{"formula": "F_O substitutional defect at the 180° DW on (100) in tetragonal PbTiO3", "case": "with a and b clamped to SrTiO3, charge +1, defect at (0.5, 0.5, 0) of the non-polar parent's cell, one defect per 65 Å² of wall", "xc": "r²SCAN+rVV10", "remark": "not checked against measurements; uncorrected for its images' field, which can attract the wall", "E_bind (defect–wall, positive when attractive) [eV]": 0.161, "abs(ΔE) between the two domains [eV]": 0.001}
{"formula": "Ba in place of Al at the 180° domain wall on (10-10) in wurtzite AlN", "case": "the zigzag inversion boundary IDB*, charge -1, one defect per 93 Å² of wall", "xc": "PBEsol on r²SCAN+rVV10 geometries", "remark": "not checked against measurements; a deeper place may be missing; uncorrected for its images' field, which can attract the wall", "E_bind (defect–wall, positive when attractive) [eV]": 0.094}
{"formula": "substitutional C on the N site at the 180° domain wall lying in the (11-20) plane of wurtzite AlN", "case": "the armchair inversion boundary, charge -1, one defect per 107 Å² of wall", "xc": "r²SCAN+rVV10", "remark": "not checked against measurements; uncorrected for its images' field, which can attract the wall", "E_bind (defect–wall, positive when attractive) [eV]": -0.007, "abs(ΔE) between the two domains [eV]": 0.000}
{"formula": "associated pair of Mg-on-Ga and Hf-on-Ga defects in wurtzite GaN, located at the 180° domain wall with wall plane (10-10)", "case": "the zigzag inversion boundary IDB*, charge 0, defect at (0.333, 0.667, 0) and (-0.333, 0.333, -0.5) of the non-polar parent's cell, one defect per 99 Å² of wall", "xc": "r²SCAN on r²SCAN+rVV10 geometries", "remark": "not checked against measurements; a deeper place may be missing", "E_bind (defect–wall, positive when attractive) [eV]": 0.106}
{"formula": "Zr-doped 180° (010) domain wall (Zr on the Hf site) in the polar orthorhombic Pca2_1 phase of Hf0.5Zr0.5O2", "case": "with the tetragonal pattern kept and the polar layers in register, cations ordered in planes that alternate along c, at +1% biaxial strain across the polar axis, charge 0, defect at (0, 0, 0) of the non-polar parent's cell, one defect per 53 Å² of wall", "xc": "HSE06 on r²SCAN+rVV10 geometries", "remark": "not checked against measurements", "E_bind (defect–wall, positive when attractive) [eV]": 0.016, "abs(ΔE) between the two domains [eV]": 0.001}
{"formula": "substitutional Ta on the Ga site at the 180° domain wall lying in the (21-30) plane of wurtzite GaN", "case": "an IDB* with a kink every 2½ cells, whose step moves those kinks, charge +2, one defect per 87 Å² of wall", "xc": "r²SCAN+rVV10", "remark": "not checked against measurements; uncorrected for its images' field, which can attract the wall", "E_bind (defect–wall, positive when attractive) [eV]": 0.203, "abs(ΔE) between the two domains [eV]": 0.000}
{"formula": "Sc_Al–O_N pair at the 180° (21-30) domain wall in wurtzite AlN", "case": "an IDB* with a kink every 2½ cells, whose step moves those kinks, charge +1, defect at (0.333, 0.667, 0) and (-0.333, 0.333, 0) of the non-polar parent's cell, one defect per 123 Å² of wall", "xc": "r²SCAN+rVV10", "remark": "not checked against measurements; uncorrected for its images' field, which can attract the wall", "E_bind (defect–wall, positive when attractive) [eV]": 0.209, "abs(ΔE) between the two domains [eV]": 0.000}
{"formula": "substitutional Be on the Al site at the 180° domain wall lying in the (21-30) plane of wurtzite AlN", "case": "an IDB* with a kink every 2½ cells, whose step moves those kinks, charge -1, one defect per 82 Å² of wall", "xc": "HSE06 on r²SCAN+rVV10 geometries", "remark": "not checked against measurements; uncorrected for its images' field, which can attract the wall", "E_bind (defect–wall, positive when attractive) [eV]": 0.153, "abs(ΔE) between the two domains [eV]": 0.000}